[LDA] Ga3As2P (space group P3m1, trigonal): ΔH_f = -0.34 eV per atom
[rSCAN] ordered Mg0.5Zn0.5Al2O4 (space group F-43m, cubic) (remark: doubtful: it includes the strain energy of another functional's geometry): ΔH_f = -3.07 eV per atom
[LAK] SnGe3S4 (space group Pm) (remark: doubtful: it includes the strain energy of another functional's geometry): ΔH_f = -0.29 eV per atom
[LAK] SnGe (space group I-4m2) (remark: doubtful: it includes the strain energy of another functional's geometry): ΔH_f = 0.47 eV per atom
[LAK] TiWIrCu (space group P4mm, tetragonal) (remark: doubtful: it includes the strain energy of another functional's geometry): ΔH_f = -0.10 eV per atom
[PBEsol] ordered NbAs0.25P0.75 (space group Cc, monoclinic), Cc configuration, 50% heteroatomic pairs (remark: doubtful: it includes the strain energy of another functional's geometry): ΔH_f = -0.98 eV per atom
[PBE] Mg4RhNi6P6 (space group Im-3m, cubic): ΔH_f = -0.60 eV per atom
[vdW-DF-cx] AlIn3PAs3 (space group Amm2) (remark: doubtful: it includes the strain energy of another functional's geometry): ΔH_f = -0.26 eV per atom